We ran r²SCAN+rVV10 on trigonal K2CsBr3 in #164 and found that its electron effective mass is 0.40 m_e.

We ran r2SCAN meta-GGA on SrGeO3 in Pm-3m and found that its electron effective mass is 0.19 m_e.

When cubic ScTlCs2F6 in #225 is calculated with r2SCAN meta-GGA, the electron effective mass is 1.10 m_e.

We ran r²SCAN+rVV10 on orthorhombic In2K3As3 in #64 and found that its electron effective mass is 0.17 m_e.

When orthorhombic C4H11NO4 in #29 is calculated with r²SCAN+rVV10, the electron effective mass is 6.70 m_e.

When tetragonal Sn2OsNiNb2 in #122 is calculated with r2SCAN meta-GGA, the electron effective mass is 0.80 m_e.

When Rb2U3TcO12 in R-3m is calculated with r2SCAN meta-GGA, the electron effective mass is 16.00 m_e.

We ran r2SCAN meta-GGA on trigonal Ga5PtLa3O14 in #150 and found that its electron effective mass is 5.40 m_e.

When orthorhombic AgRb2Br3 in #62 is calculated with r²SCAN+rVV10, the electron effective mass is 0.38 m_e.

When trigonal OsAgKBr6 in #149 is calculated with r²SCAN+rVV10, the electron effective mass is 1.90 m_e.

When monoclinic In2PbBr4 in #12 is calculated with r²SCAN+rVV10, the electron effective mass is 0.23 m_e.

We ran r2SCAN meta-GGA on rhombohedral WSc6O12 in #148 and found that its electron effective mass is 7.30 m_e.

When orthorhombic Ba3SiI2 in #70 is calculated with r²SCAN+rVV10, the electron effective mass is 0.44 m_e.

When monoclinic C12H8Br2O4S2 in #15 is calculated with r²SCAN+rVV10, the electron effective mass is 4.40 m_e.

When orthorhombic Rb2C3O3N3H in #63 is calculated with r2SCAN meta-GGA, the electron effective mass is 3.30 m_e.

When hexagonal ScCsPo2 in #194 is calculated with r²SCAN+rVV10, the electron effective mass is 0.63 m_e.